Simulation summary

* Ag2TeI4 (I4/m), +1.6% biaxial strain in the (100) plane: r2SCAN meta-GGA strain energy 1.651 meV/atom, mean in-plane normal stress in the tension-positive convention 0.424 GPa